Computed values

Compound	Space group	System	Functional	Remark	Result
tantalum phosphide	I41md	CB electrons	HSE06 with spin–orbit coupling	-	Seebeck coefficient at 600 K (doping 1e+18 per cm³) -11 μV/K; Seebeck coefficient at 600 K (doping 1e+19 per cm³) -16 μV/K; Seebeck coefficient at 600 K (doping 1e+20 per cm³) -65 μV/K; Seebeck coefficient at 600 K (doping 1e+21 per cm³) -91 μV/K
Cs2Li14Pb3O14	Immm	CB electrons	HSE06 with spin–orbit coupling	-	Seebeck coefficient at 600 K (doping 1e+18 per cm³) -516 μV/K; Seebeck coefficient at 600 K (doping 1e+19 per cm³) -320 μV/K; Seebeck coefficient at 600 K (doping 1e+20 per cm³) -142 μV/K; Seebeck coefficient at 600 K (doping 1e+21 per cm³) -38 μV/K
BaYAuTeSe2	Cmcm	p-type carriers	HSE06 with spin–orbit coupling	-	Seebeck coefficient at 600 K (doping 1e+18 per cm³) 548 μV/K; Seebeck coefficient at 600 K (doping 1e+19 per cm³) 351 μV/K; Seebeck coefficient at 600 K (doping 1e+20 per cm³) 165 μV/K; Seebeck coefficient at 600 K (doping 1e+21 per cm³) 49 μV/K
spinel lithium tetrachlorozincate	-	CB electrons	HSE06 with spin–orbit coupling	-	Seebeck coefficient at 600 K (doping 1e+18 per cm³) -483 μV/K; Seebeck coefficient at 600 K (doping 1e+19 per cm³) -289 μV/K; Seebeck coefficient at 600 K (doping 1e+20 per cm³) -132 μV/K
Li2Si	R-3m	p-type carriers	HSE06 with spin–orbit coupling	-	Seebeck coefficient at 600 K (doping 1e+18 per cm³) -5 μV/K; Seebeck coefficient at 600 K (doping 1e+19 per cm³) -5 μV/K; Seebeck coefficient at 600 K (doping 1e+20 per cm³) -5 μV/K; Seebeck coefficient at 600 K (doping 1e+21 per cm³) -6 μV/K
germanium monosulfide	P21/m	CB electrons	HSE06 with spin–orbit coupling	-	Seebeck coefficient at 600 K (doping 1e+18 per cm³) -392 μV/K; Seebeck coefficient at 600 K (doping 1e+19 per cm³) -230 μV/K; Seebeck coefficient at 600 K (doping 1e+20 per cm³) -83 μV/K
PdGeS3	C2/m	p-type carriers	r²SCAN with spin–orbit coupling	The undoped crystal's own electrons and holes change the coefficient by 10 μV/K or more up to 10¹⁸ per cm³ at 900 K, and the second set's often at heavier doping and lower temperature too. Those values hang on the gap, and on giving electrons and holes the same relaxation time. r2SCAN usually makes a gap too narrow. HSE06 gives these bands a gap of 2.22 eV	Seebeck coefficient at 600 K (doping 1e+18 per cm³) 671 μV/K; Seebeck coefficient at 600 K (doping 1e+19 per cm³) 473 μV/K; Seebeck coefficient at 600 K (doping 1e+20 per cm³) 281 μV/K; Seebeck coefficient at 600 K (doping 1e+21 per cm³) 127 μV/K
thallium pentaphosphide	Pmc21	CB electrons	HSE06 with spin–orbit coupling	-	Seebeck coefficient at 600 K (doping 1e+18 per cm³) -623 μV/K; Seebeck coefficient at 600 K (doping 1e+19 per cm³) -426 μV/K; Seebeck coefficient at 600 K (doping 1e+20 per cm³) -240 μV/K; Seebeck coefficient at 600 K (doping 1e+21 per cm³) -81 μV/K
cubic rubidium lead trichloride	-	CB electrons	HSE06 with spin–orbit coupling	-	Seebeck coefficient at 600 K (doping 1e+18 per cm³) -378 μV/K; Seebeck coefficient at 600 K (doping 1e+19 per cm³) -192 μV/K; Seebeck coefficient at 600 K (doping 1e+20 per cm³) -69 μV/K
orthorhombic inverse perovskite Ca3GeO	Pnma	p-type carriers	HSE06 with spin–orbit coupling	-	Seebeck coefficient at 600 K (doping 1e+18 per cm³) 475 μV/K; Seebeck coefficient at 600 K (doping 1e+19 per cm³) 286 μV/K; Seebeck coefficient at 600 K (doping 1e+20 per cm³) 137 μV/K; Seebeck coefficient at 600 K (doping 1e+21 per cm³) 51 μV/K
Na2AgAs	Cmcm	p-type carriers	r²SCAN with spin–orbit coupling	The undoped crystal's own electrons and holes change the coefficient by 10 μV/K or more up to 10¹⁸ per cm³ at 900 K, and the second set's often at heavier doping and lower temperature too. Those values hang on the gap, and on giving electrons and holes the same relaxation time. r2SCAN usually makes a gap too narrow. HSE06 gives these bands a gap of 1.22 eV	Seebeck coefficient at 600 K (doping 1e+18 per cm³) 657 μV/K; Seebeck coefficient at 600 K (doping 1e+19 per cm³) 459 μV/K; Seebeck coefficient at 600 K (doping 1e+20 per cm³) 266 μV/K; Seebeck coefficient at 600 K (doping 1e+21 per cm³) 101 μV/K
Y2GeO5	P21/c	holes	HSE06 with spin–orbit coupling	-	Seebeck coefficient at 600 K (doping 1e+18 per cm³) 760 μV/K; Seebeck coefficient at 600 K (doping 1e+19 per cm³) 562 μV/K; Seebeck coefficient at 600 K (doping 1e+20 per cm³) 363 μV/K; Seebeck coefficient at 600 K (doping 1e+21 per cm³) 161 μV/K